Within DFT-HSE06, substitutional defect Te_S in an unsupported 2H-MoS2 sheet one monolayer thick (remark: not checked against measurements) is found to have a formation energy in the 0 charge state from solid Te and α-S of 1.04 eV. Within DFT-HSE06, an adatom of Se on the S face on free-standing monolayer MoSSe (Janus 2H) (remark: not checked against measurements) is found to have an E^f[X^0] with μ_Se fixed at bulk elemental Se of 1.22 eV. O on Se's site in free-standing monolayer WSe2 (2H) under 2% biaxial tension was studied in DFT-HSE06 (remark: a lower bound, as the guest's own compounds aren't counted; not checked against measurements), where its neutral defect formation energy (W-rich, O from O2 gas) equals -1.99 eV and its neutral defect formation energy (Se-rich, O from O2 gas) equals -1.03 eV. Ti on W's site beside an adatom of H in free-standing monolayer 2H-WS2 was studied in rev-vdW-DF2 (remark: the same atoms are lower as another defect; not checked against measurements), where its formation energy when neutral (from hcp Ti, H2 gas and bcc W) equals 0.03 eV. Within DFT-HSE06, a freestanding hexagonal BN monolayer with one B atom replaced by C and one H atom adsorbed next to it (remark: not checked against measurements) is found to have a formation energy when neutral (from graphite, H2 gas and α-B) of 3.12 eV. P on In's site in free-standing monolayer InSe was studied in rev-vdW-DF2 (remark: a lower bound, as the guest's own compounds aren't counted; not checked against measurements), where its formation energy for q = 0, In-rich, with μ_P set by black P equals 2.12 eV and its formation energy for q = 0, Se-rich, with μ_P set by black P equals 1.23 eV. Within rev-vdW-DF2, interstitial Hf inside the layer in free-standing monolayer 1T-HfS2 (remark: depends on the cell's size; a carrier spreads over the cell; the same atoms are lower as another defect; not checked against measurements) is found to have a neutral formation energy referenced to hcp Hf of 1.81 eV, a ΔEf, neutral charge state, Hf-rich conditions of 1.81 eV and a ΔEf, neutral charge state, S-rich conditions of 6.53 eV. Within DFT-HSE06, Si on Sn's site in free-standing monolayer 1T-SnS2 (remark: a lower bound, as the guest's own compounds aren't counted; not checked against measurements) is found to have a ΔEf, neutral charge state, Sn-rich, Si supplied by diamond-cubic Si of -0.08 eV and a ΔEf, neutral charge state, S-rich, Si supplied by diamond-cubic Si of -1.44 eV.